V2Ni3Zn [P4/mmm] by PET-OMat-S (machine-learned potential) -> arithmetic mean of the Voigt and Reuss shear moduli 77.76 GPa, Young's modulus (Voigt–Reuss–Hill average) 202.9 GPa, second-order elastic constant C11 304.6 GPa, second-order elastic constant C12 84.73 GPa, second-order elastic constant C13 127.6 GPa, second-order elastic constant C33 266.4 GPa
iron sesquisulfide [P-31c] by DFT (PBEsol) -> magnetic moment 0.3 μB per atom
AuNb8 [I4/mmm], ε_biax = -1% in the (001) plane by OFR2 -> average DOS within approximately ±0.2 eV of the Fermi level 0.906 states/eV per atom
baddeleyite (zirconium oxide) by vdW-DF2 -> electron effective mass m* 2.32 m₀
MoNiMn2O6 [R3], P = 6 GPa by hybrid DFT (HSE06) (remark: doubtful) -> maximum local spin moment 4.385 μB
BiIn2Pd6Sb [P-6m2] by DFT (PBEsol) -> mean atomic volume 19 A^3/atom
GeSiC [I-4m2] by GFN1-xTB (tight binding) -> mean atomic volume 15 A^3/atom
GaAl3P2As2 [Amm2] by hybrid DFT (HSE06) -> mean atomic volume 22 A^3/atom
CrW2Se4Te2 [P3m1], P = 4 GPa by evGW0@r2SCAN -> theoretical minimum direct band gap 0.889 eV
rhombohedral LaAlO3 [R-3c] by PBEsol+D3(BJ) (remark: doubtful) -> hole effective mass (harmonic mean over directions) 1.605 m₀
Al5GaPBi2Sb3 [Cm] by DFT (r2SCAN) -> average nearest-neighbor distance at the 4-coordinate Bi site 2.719 Å
TlCsF2 [Amm2] by hybrid DFT (HSE06) -> theoretical E_gap 4.3 eV
PbMoTiC [P63mc] by mTASK -> theoretical E_gap 0.0 eV
SnMnGe [I4mm], AFM ↑↓↑↓ by DFT (r2SCAN) -> magnetic moment 0.0 μB per atom
Ti2Si2O7 [C2/m], +0.75% uniaxial strain along [010] by MACE-MPA-0 (machine-learned potential) -> energy difference ΔE with respect to the unstrained lattice 0.197 meV per atom, uniaxial stress (+ tensile, − compressive) 0.784 GPa
Ga2Cu3Pd3 [Pmmm] by DFT-LDA -> E_f -0.4 eV/atom